DFT results

formula; space group; case; theory; remark; result
rhombohedral Sc4Y2O9; R3; neutral scandium-on-yttrium antisite (ScY) (7-fold site), 60-atom supercell; r²SCAN; -; "mean outward shift of the defect site's first shell of neighbours -0.105 Å; largest shift of a host atom 0.149 Å"
kotoite (Mg3B2O6); -; mercury dopant on a boron site (HgB), 25% Hg-doped; SCAN; -; "net spin moment of the cell 1 μB; largest spin moment on one atom 0.333 μB"
hexagonal AlZr; P-6m2; tungsten dopant on a zirconium site (WZr), 1/18 substitution; r²SCAN; -; density of states within about 0.4 eV of the Fermi level 0.914 states/eV per atom
trigonal ordered MoSe1.5Te0.5; P3m1; neutral missing molybdenum atom (VMo) (next to 3 Se and 3 Te), 24-atom supercell; LDA; -; theoretical gap between filled and empty levels 0.000 eV
monoclinic ordered Mg0.4Cd0.6Te; Cm; -; r²SCAN; -; "lattice constant a 7.989 Å; lattice constant b 4.613 Å; lattice constant c 18.99 Å"
rhombohedral Sb2STe2; R3m; bromine dopant on a sulfur site (BrS), 1/7 substitution; PBE+D3; -; "theoretical widest gap near the Fermi level 0.351 eV; theoretical gap between filled and empty levels 0.000 eV"
trigonal Nb3Mo3Al2C4; P-3m1; -; MACE-MPA-0 (machine-learned potential); -; bulk modulus 186 GPa
A15 Zr3Au; Pm-3n; -; RPBE; doubtful: it includes the strain energy of another functional's geometry; formation energy -0.32 eV per atom
rhombohedral Ge3Sn2SiN8; R-3m; -; PBE; -; formation energy 0.03 eV per atom
tetragonal RhNiAl2(110) surface; P4/mmm; t_film = 4.1 Å; optB88-vdW; -; density of states within about 0.2 eV of the Fermi level 0.558 states/eV per atom
corundum-type indium sesquioxide(0001) surface; R-3c; t_film = 7.3 Å; LDA; -; surface energy 1.37 J/m²
hexagonal BN (boron nitride); P-6m2; nanosheet, 3-layer stack; rev-vdW-DF2; -; mean electron effective mass 0.52 electron masses